DFT results

SiH4 on clean NiAl(110), not dissociated, surface concentration 1.08E14 cm-2
functional: r²SCAN+rVV10
remark: partly dissociated, with a bond stretched by over 18%
net charge of the adsorbed species by Bader partitioning: -0.18 e
adsorbate-induced work function change: -0.25 eV

PH3 on clean Si(100)-p(2×2) with buckled dimers, not dissociated, surface concentration 0.85E14 cm-2
functional: r²SCAN+rVV10
net charge of the adsorbed species by Bader partitioning: -0.01 e
VL shift upon adsorption: -0.76 eV

cyclo[C(CHCH2)CHCHCHCH] on Ru/Si-terminated CsCl-type RuSi(110)
functional: rev-vdW-DF2
net charge of the adsorbed species by Bader analysis: -0.38 e
adsorption-induced work function shift Δφ for a surface area of 0.97 nm² per adsorbate: -0.75 eV
maximum harmonic vibrational wavenumber of the adsorbate: 3128 1/cm

POCl3 on the bare copper (111) surface, not dissociated, surface concentration 1.14E14 cm-2
functional: r²SCAN+rVV10
remark: at best metastable, as a reacted form is lower in r2SCAN+rVV10
net charge of the adsorbed species by Bader partitioning: -0.05 e
adsorbate-induced work function change: -1.19 eV

N2O on fluorinated monoclinic ZrO2(-111) with 18.0 F/nm², not dissociated, surface concentration 0.75E14 cm-2
functional: r²SCAN+rVV10
remark: the surface is metastable, as it has a lower form
net charge of the adsorbed species by Bader partitioning: 0.03 e
VL shift upon adsorption: -0.24 eV

atomic Mo adsorbed on Si-terminated tetragonal MoSi2(112)
functional: rev-vdW-DF2
net charge of the adsorbed species by Bader analysis: 0.06 e
adsorption-induced work function shift Δφ for a surface area of 1.24 nm² per adsorbate: -0.20 eV
maximum harmonic vibrational wavenumber of the adsorbate: 210 1/cm

propane adsorbed on α-cristobalite SiO2(101) with 4.9 single silanols per nm², not dissociated, surface concentration 0.61E14 cm-2
functional: r²SCAN+rVV10
net charge of the adsorbed species by Bader partitioning: 0.00 e
VL shift upon adsorption: -0.05 eV

SiF adsorbed on Si-terminated IrSi(011) (axes b < a < c)
functional: rev-vdW-DF2
net charge of the adsorbed species by Bader analysis: 0.65 e
adsorption-induced work function shift Δφ for a surface area of 1.57 nm² per adsorbate: 0.11 eV
maximum harmonic vibrational wavenumber of the adsorbate: 845 1/cm